Simulation summary

When the BiO + F channel of gas-phase BiOF dissociation is calculated with r²SCAN-D4//ωB97X-D3(BJ) (remark: not checked against measurements), the BDE(0 K) is 3.98 eV.